DFT results

Q: What does ωB97M-V//ωB97X-D3(BJ) give for the gas-phase dissociation Rh(MeCp)(C2H4)⁻ → Rh(MeCp)⁻ + C2H4 (remark: not checked against measurements)?
A: The E_diss at 0 K is 2.22 eV.

Q: What does r²SCAN give for interstitial Ga in InGaZnO4 (indium gallium zinc oxide) (P2/m) (q = +1 defect on the In lattice site with d(In–O) = 2.15–2.21 Å (×6), Ga/Zn row-ordered model) (remark: such values missed their lab check, which had only other elements; metastable, as the same atoms form a lower defect)?
A: The initial-state shift in Zn 2p core-electron binding energy (ΔCEBE) from its perfect-crystal value, for a single atom 5.7 Å from the defect center is 0.63 eV.

Q: What does ωB97M-V//ωB97X-D3(BJ) give for gaseous Rh(SiH2Cl)Cl2?
A: The lowest-energy spin multiplicity is 3.

Q: What does LAK on r2SCAN geometries give for an O atom (bonded to 3 In and 1 Zn; 3.05 Å from the defect) at an O vacancy holding one H (charge +1; as H on metal; the missing O was bonded to 1 In and 3 Zn; nearest metals Zn at 1.9 Å, Zn at 2.0 Å, Zn at 2.1 Å, Zn at 2.7 Å and In at 3.0 Å) in In-Zn-O in the amorphous phase (In:Zn at. ratio 1:1) (remark: such values missed their lab check; a learned potential made the glass; includes a lasting rearrangement of the glass; the sign means little, as η is near 1)?
A: The C_Q(¹⁷O) is -2.02 MHz.

Q: What does harmonic transition-state theory on optB88-vdW//rev-vdW-DF2 give for MoH* → Mo* + H* on Si-terminated Mo5Si3(110) (remark: the same calculation in rev-vdW-DF2 missed its lab check on barriers; the saddle has no imaginary mode on a rigid slab; DFT didn't follow the whole path)?
A: The 200 °C forward rate constant, log10(k/s⁻¹) is 12.2, the 300 °C forward rate constant, log10(k/s⁻¹) is 12.4 and the 400 °C forward rate constant, log10(k/s⁻¹) is 12.5.

Task: estimate the r2SCAN+rVV10 result for C2H4 adsorbed on bare C54-TiSi2(001) (coverage 0.64 per nm², intact) (remark: the thin slab distorts; the surface is metastable, as it has a lower form).
Answer: closest bonding distance of adsorbate C to surface Ti 2.74 angstrom, closest bonding distance of adsorbate C to surface Si 1.96 angstrom, largest adsorption-induced change in C-C bond length 0.193 angstrom and largest change in d(C–H) from the free to the adsorbed molecule 0.037 angstrom

Q: What does HISS give for Mn on La's site in hexagonal La2O3 (P-3m1) (net spin 4 μB at charge 0 and 5 μB at charge -1) (remark: a lower electronic state was found; one vibration describes it poorly; such values missed their lab check)?
A: The Huang–Rhys factor S for relaxation in charge state 0 from the geometry of charge state -1 is 51, the effective phonon energy ħΩ in charge state 0, along the 0/-1 configuration coordinate is 37 meV, the Huang–Rhys factor S for relaxation in charge state -1 from the geometry of charge state 0 is 99 and the effective phonon energy ħΩ in charge state -1, along the 0/-1 configuration coordinate is 26 meV.

Task: estimate the ωB97M-V//r2SCAN+rVV10 with a CCSD(T) cluster correction result for the reaction O-H* + AlCl3 → O-AlCl2* + HCl on SiOCH, modeled as methylated amorphous SiO2 with 2.8 Si-CH3 and 1.4 OH per nm² (A = 1.45 nm² per cell) (remark: not checked against measurements; one patch of a glass that a learned potential made; the slab may have a lower form).
Answer: final-state energy with products adsorbed, relative to reactants at infinite separation -0.77 eV, reaction energy from the separated reactants to the separated products -0.35 eV and product desorption energy 0.42 eV

Task: estimate the LAK + Landauer transport result for hcp Ru (30-31)[1-210] symmetric tilt boundary (remark: the same calculation in r2SCAN missed its lab check; a lower structure may exist).
Answer: area-specific resistance 0.699 fΩ m², mean probability of electron backscattering at the interface 50.6 % and ballistic Landauer conductance per unit area 0.7240 ×10¹⁵ S/m²

Task: estimate the r2SCAN-D4//ωB97X-D3(BJ) result for the gas-phase dissociation GeH2(vinyl) → GeH(vinyl) + H (remark: not checked against measurements).
Answer: bond dissociation energy (BDE) at 0 K 2.48 eV

Task: estimate the DD-PBE0 on HSE06 geometries result for Sn on Si's site next to interstitial H in diamond cubic Si (Fd-3m) (charge 0, spin 1/2, about C3v symmetry, nucleus: Si with 1 H at 1.56 Å, 3 Si at 2.34 to 2.35 Å and 1 Sn at 2.83 Å, 2.83 Å from the atom with the most spin) (remark: this charge is never the stable one; sensitive to the k-mesh).
Answer: Voronoi atomic spin population ρ 0.068 electrons

Q: What does r2SCAN with a full core hole give for an O atom (neighbours Zn at 1.98 Å (which has 5 O), In at 2.19 Å (5 O), In at 2.24 Å (6 O), In at 2.37 Å (6 O); 2.38 Å from the defect) at an O vacancy (charge +2; the missing O was bonded to 2 In and 1 Zn; nearest metals In at 2.1 Å, Zn at 2.2 Å, In at 2.6 Å, In at 3.3 Å and In at 3.4 Å) in amorphous In-Ga-Zn-O (In:Ga:Zn = 10:1:1) (remark: such values missed their lab check; a learned potential made the glass)?
A: The O K-edge absorption onset shift relative to the same atom without the defect is 0.21 eV and the centre-of-gravity shift of the O K-edge absorption spectrum with respect to the same atom in the defect-free cell is -0.30 eV.